First-principles data

AlI3 on NiAl(110) with mixed Al/Ni termination and a dmap precoverage of 2.4 per nm², 1.64 nm² cell, dmap: 1-dimethylamino-2-propoxide by rev-vdW-DF2 (remark: it may split as it lands; the layer has a lower arrangement that the search missed) -> net QTAIM charge on the adsorbate -0.13 e, adsorption-induced work function change 0.97 eV, highest harmonic vibrational frequency of the adsorbate 320 1/cm
the reaction Si2H6* → SiH3SiH2* + H* on Si-terminated C54-TiSi2(111) precovered with 1.7 C6H6 per nm², 1.82 nm² cell by rev-vdW-DF2 (remark: this method missed its lab check on clean surfaces' barriers; the clean surface's value is doubtful; the clean surface's cell may differ in width) -> ΔEa,app (covered − clean), with gas-phase reference states -0.06 eV
rhombohedral LaAlO3 (R-3c), N on O's site next to N on O's site, in its lowest form at each charge by HSE06 (remark: rough, as the host's stress is far from linear; the supercell may bias an open shell's anisotropy; not checked against measurements) -> defect level E(+3/+2) − Ev, hydrostatic strain with ΔV/V₀ = -1.5% 1.618 eV, defect level E(+3/+2) − Ev, hydrostatic strain with ΔV/V₀ = +1.5% 1.797 eV, (+3/+2) charge transition level above the VBM at +2% biaxial strain in the (001) plane 1.750 eV, CTL (+3/+2) from the valence band edge at -1% strain, [100] uniaxial loading, most favourable orientation 1.606 eV, CTL (+3/+2) from the valence band edge at +1% strain, [100] uniaxial loading, most favourable orientation 1.688 eV
β-Si3N4(0001) with 6.0 NH2 and 6.0 NH per nm², reaction N-H* + TaCl5 → N-TaCl4* + HCl (first ligand exchange), 1.50 nm² cell by rev-vdW-DF2//r2SCAN+rVV10 (remark: not checked against measurements) -> E_ads before reaction (negative = bound) -1.34 eV
bixbyite In2O3 (Ia-3), Tc on In's site, charge +2, spin 1, on the In site with 6 O at a mean 2.19 Å, about C2 symmetry by PBEsol on HSE06 geometries -> N↑ − N↓ summed over all In atoms 0.12 electrons, N↑ − N↓ summed over all O atoms 0.54 electrons, N↑ − N↓ summed over all Tc atoms 1.34 electrons
zincblende gallium phosphide (No. 216), Zn_Ga–Zn_Ga pair, charge -1, spin 1/2, about C2v symmetry, nucleus: Ga with 4 P at 2.34 to 2.37 Å, 4.5 Å from the atom with the most spin, mean of 4 alike by DD-PBE0 on HSE06 geometries (remark: probably depends on the cell's size) -> spin density integrated over the atom's Voronoi cell 0.000 electrons
gas-phase reaction PtF6 + HI → PtF5I + HF by r2SCAN-D4//ωB97X-D3(BJ) (remark: the same calculation in ωB97M-V missed its lab check on transition metals' reaction enthalpies; strong spin-orbit coupling is left out) -> ΔHr(T = 298 K) -146.7 kJ/mol
reaction Al(C2H5)(Cp)* → Al(C2H5)* + (Cp)* on Al/Ru-terminated RuAl(110) by rev-vdW-DF2 (remark: this method missed its lab check; an adsorbate's ring lies on the surface, and has nearly left its metal) -> forward activation barrier from the adsorbed reactant 0.14 eV